DFT results

gas-phase reaction HfEt4 + H2S → HfEt3(SH) + C2H6 by ωB97M-V//PBE0-D3(BJ) (remark: not checked against measurements) → reaction enthalpy at 298 K -150.1 kJ/mol, Gibbs energy of reaction at 298 K and 1 bar -150 kJ/mol, Gibbs energy of reaction at 500 K and 1 bar -150 kJ/mol, Gibbs energy of reaction at 700 K and 1 bar -150 kJ/mol
neutral He atom interacting with a neutral V atom in vacuum, minimum-energy electronic state among those found by scalar-relativistic r2SCAN → highest occupied orbital energy (0.25 Å apart) -3.56 eV, highest occupied orbital energy (0.3 Å apart) -3.65 eV, highest occupied orbital energy (0.35 Å apart) -3.63 eV, highest occupied orbital energy (0.4 Å apart) -3.50 eV, highest occupied orbital energy (0.45 Å apart) -3.30 eV, highest occupied orbital energy (0.5 Å apart) -4.67 eV